{"formula": "Al₅InN₆", "sg": "P3m1", "case": "+1.8% shear strain between [0001] and [11-20]", "xc": "RPBE", "CBM effective mass [m0]": 0.41}